With r2SCAN+rVV10, we obtain for a free-standing (001) film of 6 cation layers cut from antipolar orthorhombic (Pbca) HfO2 (indexed on a 10.0 × 5.2 × 5.0 Å cell, bare, doped with 2 Al for Hf and 1 O vacancy per 52 Å² cell, dopants in the middle layers) (remark: not checked against measurements; the doped film is only metastable) a mean doping-induced bond-vector change in cation layer 1 from the surface, averaged over both faces of 0.04 Å, a mean doping-induced bond-vector change in cation layer 2 from the surface, averaged over both faces of 0.14 Å and a mean doping-induced bond-vector change in cation layer 3 from the surface, averaged over both faces of 0.32 Å.